Calculations on GdCo (R-3m) with DFT-r2SCAN (remark: the magnetic order is undecided) yield a net magnetic moment of 0.00 μB/atom.

Calculations on V2CN (P63/mmc, no. 194) with DFT-r2SCAN yield a net magnetic moment of 0.00 μB/atom.

Calculations on Mg2AlNbO6 (R3, no. 146) with DFT-r2SCAN yield a net magnetic moment of 0.00 μB/atom.

Calculations on Ba3Sn3Bi4 (R-3m, no. 166) with DFT-r2SCAN yield a net magnetic moment of 0.00 μB/atom.

With DFT-r2SCAN, we obtain for Cr3CAs (Cmcm, no. 63) a net magnetic moment of 0.60 μB/atom.

Calculations on Y2PtSe4 (P21/m, no. 11) with r2SCAN+rVV10 yield a net magnetic moment of 0.00 μB/atom.

Calculations on NiSc2O5 (P-1) with DFT-HSE06 (remark: the magnetic order is undecided) yield a net magnetic moment of 0.12 μB/atom.

With r2SCAN+rVV10, we obtain for LiSrAs (Pnma, no. 62) a net magnetic moment of 0.00 μB/atom.

Calculations on NaZnAl2N3 (Pbca, no. 61) with r2SCAN+rVV10 yield a net magnetic moment of 0.00 μB/atom.

Calculations on TbSn3Bi5 (Pm) with r2SCAN+rVV10 (remark: 4f moments left out) yield a net magnetic moment of 0.00 μB/atom.

With HSE06+D3, we obtain for V2OCl4 (P-1) (remark: the magnetic order is undecided) a net magnetic moment of 0.57 μB/atom.

Calculations on BiRuF7 (Pnma, no. 62) with r2SCAN+rVV10 (remark: the magnetic order is undecided) yield a net magnetic moment of 0.00 μB/atom.